Computed values

Calculations on the gas-phase conversion of Al(NH<sub>2</sub>)<sub>2</sub>Cl to Al(NH<sub>2</sub>)<sub>3</sub> via protonolysis by NH<sub>3</sub> with release of HCl with PBE0-D3(BJ)//ωB97X-D3(BJ) yield a ΔH<sub>rxn</sub> at 298 K of 82.5 kJ mol⁻¹. With r²SCAN-D4//ωB97X-D3(BJ), we obtain for the gas-phase DEA pathway from BCl<sub>2</sub>(NiPr<sub>2</sub>) to the fragment anion NiPr<sub>2</sub>⁻ and its neutral counterpart BCl<sub>2</sub> (remark: not checked against measurements) a thermodynamic threshold energy at 0 K of 4.13 eV. With ωB97M-V//r²SCAN+rVV10, we obtain for the reaction Li(en)* + F* → Li vacancy + LiF(en)(g) (en = ethylenediamine) at a top Li atom (originally bonded to 5 F) on (100)-oriented LiF surface (A = 1.18 nm² per surface cell) (remark: not checked against measurements) an energy cost of releasing the etch product from the surface into the gas phase of 3.43 eV. With ωB97M-V/SMD//B3LYP-D4, we obtain for the second transition state in the aqueous cleavage of the Si-H bond of Si(SiH3)3-H (a cluster model of silicon) by HF2⁻ (4 further explicit waters, etchant at 1 mol/L, associative path; at this point: Si-H breaks and H transfer) a Si-H WBO (bond to leaving group) of 0.26, an IAO atomic charge at the Si centre of 0.40 e and a partial charge on the leaving hydrogen from intrinsic atomic orbital analysis of -0.26 e. With r2SCAN meta-GGA, we obtain for the (0001) surface of MoP (P-6m2) (WC-type structure, 15.9 Å slab, cut between atomic planes 1.59 Å apart, with P outermost on one side and Mo on the other, reconstructed in a cell of 6.47 × 6.47 Å at 60°, on the side cut with Mo outermost, for the Mo atom 1.70 Å below the outermost atom) a q<sub>Bader</sub> of 0.59 e and a minimum Mo-P distance of 2.521 Å. Calculations on interstitial O near the interface of orthorhombic Hf0.5Zr0.5O2(100) on amorphous SiO2 (1.6 Å into the orthorhombic Hf0.5Zr0.5O2 from interface 2, bonded to 2 Hf + 1 O + 1 Zr at charge +2, bonded to 1 Hf + 2 Zr at charge -2) with HSE06 hybrid DFT (remark: one site in one model; its depth differs with its charge; this method missed its lab check) yield an effective electron correlation energy, U_eff, of the defect in charge state +1 of 0.35 eV. With r2SCAN meta-GGA, we obtain for a N<sub>O</sub>-Na<sub>Mg</sub> pair in magnesia (charge +4, Cs symmetry, atom: the defect's N, with 3 O, 3 Mg and 1 Na as neighbours) an Einstein frequency along the stiffest axis (all other atoms fixed) of 824 cm^-1, an Einstein wavenumber along the intermediate principal axis (all other atoms fixed) of 651 cm^-1 and a single-atom vibrational frequency in the softest direction with all other atoms frozen of 630 cm^-1. Calculations on Sb<sub>Ga</sub> in beta-gallia (C2/m) (charge +1, spin 1/2, on the Ga site with 6 O at a mean 2.00 Å, about Cs symmetry, nucleus: O with 3 Ga at 1.89 to 2.12 Å and 1 Sb at 2.17 Å, 2.17 Å from the atom with the most spin, mean of 2 alike) with HSE06 hybrid DFT (remark: this charge is never the stable one) yield a ¹⁷O isotropic hyperfine coupling constant of -98.5 MHz, an anisotropic ¹⁷O hyperfine coupling constant b (A∥ = a + 2b) of -14.1 MHz, a ¹⁷O C<sub>Q</sub> of -2.17 MHz, a quadrupolar asymmetry parameter η<sub>Q</sub> of 0.54, a spin density integrated over the atom's Voronoi cell of 0.090 electrons and a site-projected net spin of s character (PAW sphere) of 0.011 electrons. With DD-PBE0 on HSE06 geometries, we obtain for N on O's site next to Si on Ge's site in rutile GeO2 (P42/mnm) (charge 0, spin 1/2, about C2v symmetry, nucleus: Ge with 6 O at 1.88 to 1.93 Å, 4.41 Å from the atom with the most spin) an e²qQ/h of ⁷³Ge of 17.6 MHz and a spin density integrated over the atom's Voronoi cell of -0.001 electrons. With TASK, we obtain for interstitial O near the interface of amorphous La2O3 on amorphous SiO2 (2.0 Å into the amorphous SiO2 from interface 1, bonded to 1 La + 1 O + 1 Si at charge 0, bonded to 2 Si at charge -2) (remark: one site in one model; one charge is only metastable; includes a wider rearrangement of the stack; the defect moves or rebonds away from this site; its depth differs with its charge; the same calculation in HSE06 missed its lab check) a Fermi level above the amorphous La<sub>2</sub>O<sub>3</sub> VBM at which charge states -1 and -2 have equal formation energy of -1.09 eV. Calculations on a freestanding 1.2 nm (111) film of cubic nickel (Fm-3m) (number of atomic layers N = 6) with r²SCAN on rescaled PBEsol geometries (remark: this method missed its lab check on elements' work functions) yield an electron work function of 4.88 eV. With DD-PBE0 on HSE06 geometries, we obtain for a Si<sub>La</sub>-Sr<sub>La</sub> pair in hexagonal lanthanum(III) oxide (charge +1, spin 1/2, about C1 symmetry, nucleus: O with 4 La at 2.37 to 2.45 Å, 2.88 Å from the atom with the most spin) (remark: a lower, rearranged state exists) a ¹⁷O isotropic hyperfine coupling constant of -4.38 MHz, an anisotropic ¹⁷O hyperfine coupling constant b (A∥ = a + 2b) of -6.21 MHz, a ¹⁷O C<sub>Q</sub> of -0.85 MHz and a spin density integrated over the atom's Voronoi cell of 0.034 electrons.